Within PET-MAD-S 1.6 (machine-learned potential), TaSi₃C₂Ge₂ (space group P3m1) is found to have a lowest zone-center optical phonon frequency (negative if imaginary) of 38.03 1/cm.
pyrite-type PtSb2 (space group Pa-3) was studied in r2SCAN, where its lowest zone-center optical phonon frequency (negative if imaginary) equals 79.36 1/cm.
Within PET-OMat-S (machine-learned potential), GeSc₂S₂Te₂ (space group Imm2) is found to have a lowest zone-center optical phonon frequency (negative if imaginary) of -116.7 1/cm.
GaAl2PAs2 (space group P3m1) was studied in PBEsol, where its lowest zone-center optical phonon frequency (negative if imaginary) equals 61.13 1/cm and its ε_∞ (isotropic average) equals 10.22.
Within MACE-MPA-0 (machine-learned potential), ScCuOTe (space group Pmm2) (remark: doubtful: it relaxed to a cell whose proportions differ from the given one's by over 8%) is found to have a lowest zone-center optical phonon frequency (negative if imaginary) of 96.57 1/cm.
Sc3InN4 (space group Cmmm) (-1.2% biaxial strain in the (001) plane) was studied in PBEsol, where its lowest zone-center optical phonon frequency (negative if imaginary) equals 140.1 1/cm.
Within PBE, ordered Si₀.₅Sn₀.₅ (space group C2/c) (-0.5% (001) biaxial strain) is found to have a lowest zone-center optical phonon frequency (negative if imaginary) of 56.54 1/cm.
CoNbAl₆ (space group C2/m) was studied in PET-OMat-S (machine-learned potential), where its lowest zone-center optical phonon frequency (negative if imaginary) equals 80.19 1/cm.
ordered CoGa₀.₅Al₀.₅ (space group P4/mmm) was studied in PET-MAD-S 1.6 (machine-learned potential), where its lowest zone-center optical phonon frequency (negative if imaginary) equals 196.5 1/cm.
ordered Sn₀.₂Si₀.₈C (space group P3m1) (-1.2% (0001) biaxial strain) was studied in PET-OMat-S (machine-learned potential), where its lowest zone-center optical phonon frequency (negative if imaginary) equals 93.68 1/cm.
NaGaH₄ (space group P4₂/nmc) was studied in PBEsol, where its lowest zone-center optical phonon frequency (negative if imaginary) equals -304.3 1/cm.
Zn2SeTe (space group P3m1) was studied in PBEsol+D3, where its lowest zone-center optical phonon frequency (negative if imaginary) equals 39.72 1/cm.
Within PBE, ZrVN₂ (space group P6̄m2) is found to have a lowest zone-center optical phonon frequency (negative if imaginary) of 162.7 1/cm.
B1 SiC (+1% (001) biaxial strain) was studied in non-SCC DFTB (tight binding), where its lowest zone-center optical phonon frequency (negative if imaginary) equals 832.3 1/cm.
YLuO3 (space group P3m1) (+2.4% uniaxial strain along [0001], other dimensions held) was studied in PBEsol, where its lowest zone-center optical phonon frequency (negative if imaginary) equals 116.9 1/cm, its ε_∞ (isotropic average) equals 4.417, its static refractive index n(0) averaged over directions equals 2.102 and its n_e − n_o equals -0.045.
Within r2SCAN, Mg2TiO4 (space group Fd-3m) (on the lattice of Mg2SiO4) is found to have a lowest zone-center optical phonon frequency (negative if imaginary) of 218.9 1/cm, an ε_∞ (isotropic average) of 3.570, a static refractive index n(0) averaged over directions of 1.889 and a n_e − n_o of 0.000. Experimentally, unstrained Mg2TiO4 (cubic, Fd-3m) has a refractive index of 1.959 (at 589 nm).
Within MACE-MPA-0 (machine-learned potential), LaBiAl₂O₆ (space group Imm2) is found to have a lowest zone-center optical phonon frequency (negative if imaginary) of -55.07 1/cm.
zincite (ZnO) ([112̄0] axis strained uniaxially by +1%) was studied in PET-MAD-S 1.6 (machine-learned potential), where its lowest zone-center optical phonon frequency (negative if imaginary) equals 92.94 1/cm.
KMgHBr₂ (space group Pmmm) was studied in MACE-MPA-0 (machine-learned potential), where its lowest zone-center optical phonon frequency (negative if imaginary) equals 66.66 1/cm.
ZrBeSi (space group P63/mmc) (-1% biaxial strain in the (11-20) plane) was studied in PET-MAD-S 1.6 (machine-learned potential), where its lowest zone-center optical phonon frequency (negative if imaginary) equals 184.4 1/cm.
Within PBE, Al₂NP (space group P3m1) is found to have a lowest zone-center optical phonon frequency (negative if imaginary) of 146.9 1/cm.
Within PET-MAD-S 1.6 (machine-learned potential), Ti7Nb (space group Im-3m) is found to have a lowest zone-center optical phonon frequency (negative if imaginary) of -138.7 1/cm.
Within MACE-MPA-0+D3(BJ) (machine-learned potential), Sr₆PbSnO₂ (space group P4/mmm) is found to have a lowest zone-center optical phonon frequency (negative if imaginary) of 63.28 1/cm.
Nb₂VRe (space group P2/m) ([010] axis strained uniaxially by -1%) was studied in PET-OMat-S (machine-learned potential), where its lowest zone-center optical phonon frequency (negative if imaginary) equals 147.9 1/cm.